{"formula": "C₇H₂N₂S₂F₃", "sg": "P1̄, No. 2", "xc": "HSE06+D3", "mean atomic volume [A^3/atom]": 12.8}
{"formula": "HgBeSe2", "sg": "I-42d", "xc": "r2SCAN+rVV10", "mean atomic volume [A^3/atom]": 22.0}